First-principles data

Calculations on NiB4O7 (Cmcm) (temperature: 300) with r²SCAN+U yield a Γ_4ph/Γ_total of heat-carrying phonons at 300 K (r2SCAN+U, BTE) of 2.6 % and a Λ50 (r2SCAN+U phonon BTE, 300 K) of 174.1 nm.